First-principles data

With r²SCAN+rVV10, we obtain for a rearranged, initially bare monoclinic HfO2(001) surface in which 2.8 O atoms per nm² have each been replaced by 2 Cl (cell area 1.05 nm²) (remark: a rebuilt layer, which a real surface needn't reach; from a provisional projection) a mean Cl-Hf ICOHP for added chlorine bonded to 2 Hf of -3.25 eV and a mean chlorine–hafnium bond order (ICOBI) for added chlorine bound to 2 Hf of 0.47.